First-principles data

HSE run on 4H-silicon carbide, aluminum diffusing interstitially, singly positive (remark: this method missed its lab check) finished: migration barrier in the (0 0 1) plane = 1.26 eV
HSE run on GaN, K migration by the interstitial mechanism, wurtzite, charge +1 (remark: r2SCAN's value in the smaller cell, where this and the later corrections are taken, differs from the larger cell's by 0.29 eV; this method missed its lab check) finished: migration barrier in the (0 0 1) plane = 0.52 eV
HSE run on bulk 2H-molybdenum disulfide in P6_3/mmc, silver diffusing interstitially, singly positive finished: migration barrier in the (0 0 1) plane = 0.41 eV
HSE run on β-gallium oxide, zirconium diffusing interstitially, net charge +4 (remark: In r2SCAN a form with the displaced host atom further from the guest, or the host further rearranged, lies up to 0.2 eV below the lowest compact form; r2SCAN's value in the smaller cell, where this and the later corrections are taken, differs from the larger cell's by 0.21 eV; this method missed its lab check) finished: activation energy for migration along [0 1 0] = 1.47 eV